First-principles data

compound	symmetry	system	theory	remark	defect concentration for a 10% reduction in lattice thermal conductivity at room temperature [cm^-3]
rhombohedral GaInZnO4	R3m	nitrogen substituting for oxygen (N_O), ordered cell, site: O (nearest neighbors 3 Ga, 1 Zn), charge state: -1, carrier scattering excluded, directional avg.	HSE06 (partly with r2SCAN force constants) + T-matrix and Boltzmann transport	the same calculation in r2SCAN missed its lab check on dopants that give free carriers; the defect's scattering is probably a little low; the real, disordered material conducts heat much less well	3.1e+20